1. rosiaite-type lead metaantimonate: r2SCAN meta-GGA total magnetic moment per atom 0.0 Bohr magnetons per atom